Computed values

AgScSe2 (P212121) by r2SCAN meta-GGA => thermal-expansion term (dE_g/dT)_TE at 300 K 0.08 meV/K, band gap shift due to zero-point lattice expansion 7 meV, lattice-expansion term of the band-gap renormalisation at 300 K 28 meV
Sc2(TeO3)3 (P21/c) by r2SCAN meta-GGA => distance to the convex hull 7 meV per atom, crystal binding energy relative to isolated atoms 4.97 eV/atom, density ρ 4.82 g cm⁻³, formation energy with SOC -2.073 eV/atom
CaSbF₅ (No. 14) by r2SCAN meta-GGA => rms displacement of Ca along the a axis at 298 K 0.117 Å, RMS atomic displacement (Ca, b axis, 298 K) 0.120 Å, rms vibrational amplitude of calcium in the c direction at 298 K 0.101 Å, rms displacement of Sb along the a axis at 298 K 0.114 Å, RMS atomic displacement (Sb, b axis, 298 K) 0.097 Å, rms vibrational amplitude of antimony in the c direction at 298 K 0.097 Å
SbAs2P (Pm), at 300 K by r2SCAN+rVV10 (remark: metallic, and in good metals electrons carry most of the heat; the lattice part leaves out scattering by electrons, so may be too high) => lattice thermal conductivity κL in the a direction 2.2 W/(m K), LTC along the b-axis 15 W/(m K), lattice thermal conductivity κl in the c direction 3.9 W/(m K)
SrBeF₄ (No. 14), absolute temperature 300 K by r2SCAN meta-GGA => 50% quantile of the κL-weighted phonon frequency distribution 52 cm⁻¹, 90% quantile of the κL-weighted phonon frequency distribution 236 cm⁻¹
Ba₄AgCuO₆ (No. 63) by r2SCAN meta-GGA => one-dimensional rms displacement of Ag atoms at 298 K 0.088 Å, one-dimensional rms displacement of Ba atoms at 298 K 0.087 Å, one-dimensional rms displacement of Cu atoms at 298 K 0.076 Å, one-dimensional rms displacement of O atoms at 298 K 0.100 Å
dehydroxylated pyrophyllite (Al₂Si₄O₁₁), holes by r2SCAN + spin-orbit coupling (remark: The holes are so heavy that they may hop rather than move in bands, which the calculation assumes) => thermopower at 600 K for a doping level of 1e+18 cm⁻³ 742 μV K⁻¹, thermopower at 600 K for a doping level of 1e+19 cm⁻³ 544 μV K⁻¹, thermopower at 600 K for a doping level of 1e+20 cm⁻³ 345 μV K⁻¹, thermopower at 600 K for a doping level of 1e+21 cm⁻³ 143 μV K⁻¹
Be2SnSiP4 (I-4), at 300 K by r2SCAN meta-GGA => median mean free path of heat-carrying phonons 510 nm, median vg (heat carriers) 3.6 km s⁻¹, median τ of heat-carrying phonons 120 ps
Sc₂SeS₂ (No. 71) by r2SCAN meta-GGA => one-dimensional rms displacement of Sc atoms at 0 K 0.047 Å, one-dimensional rms displacement of Se atoms at 0 K 0.048 Å, one-dimensional rms displacement of S atoms at 0 K 0.050 Å
Sc₃InS₆ (No. 146), absolute temperature 300 K by r2SCAN meta-GGA => a-axis lattice thermal conductivity of a single 100 nm grain 1.8 W/(m K), intragrain lattice thermal conductivity along b for a grain size of 100 nm 1.8 W/(m K), κL along c in a single 100 nm grain 2.0 W/(m K)
Ag2GeSiS4 (Pmn21) by r2SCAN meta-GGA (remark: signs depend on the cell's orientation) => d15 38.2 pC/N, d24 -30.5 pC/N, d31 0.2 pC/N, d32 -3.5 pC/N, d33 3.9 pC/N
Cu2HgSiSe4 (Pmn21) by r2SCAN meta-GGA => rms displacement of Si along one axis at 0 K 4.9 pm, rms displacement of Si along one axis at 300 K 9.4 pm, rms displacement of Cu along one axis at 0 K 5.4 pm, rms displacement of Cu along one axis at 300 K 13.6 pm, rms displacement of Se along one axis at 0 K 4.3 pm, rms displacement of Se along one axis at 300 K 10.5 pm
argentojarosite (AgFe₃(SO₄)₂(OH)₆) by r2SCAN+U (remark: without LO-TO splitting) => ω_max(Γ) 3578 cm⁻¹
Zr₆Pd₇Ga₁₆ (No. 225) by r2SCAN meta-GGA (remark: has imaginary modes) => most negative vibrational frequency of the lattice -44 cm⁻¹, ω_max 254 cm⁻¹
As₂Se₂S (No. 12), holes by r2SCAN + spin-orbit coupling (remark: The undoped crystal's own electrons and holes change the coefficient by 10 μV/K or more up to 10¹⁸ per cm³ at 600 K and up to 10¹⁹ at 900 K, and the second set's often at heavier doping and lower temperature too. Those values, of which some even have their sign reversed, hang on the gap, and on giving electrons and holes the same relaxation time. r2SCAN usually makes a gap too narrow. HSE06 gives these bands a gap of 1.08 eV) => thermopower at 600 K for a doping level of 1e+18 cm⁻³ 644 μV K⁻¹, thermopower at 600 K for a doping level of 1e+19 cm⁻³ 456 μV K⁻¹, thermopower at 600 K for a doping level of 1e+20 cm⁻³ 265 μV K⁻¹, thermopower at 600 K for a doping level of 1e+21 cm⁻³ 96 μV K⁻¹
Ca(BF4)2 (C2/m), electrons by r2SCAN + spin-orbit coupling => thermopower at 900 K for a doping level of 1e+18 cm⁻³ -602 μV K⁻¹, thermopower at 900 K for a doping level of 1e+19 cm⁻³ -404 μV K⁻¹, thermopower at 900 K for a doping level of 1e+20 cm⁻³ -214 μV K⁻¹, thermopower at 900 K for a doping level of 1e+21 cm⁻³ -70 μV K⁻¹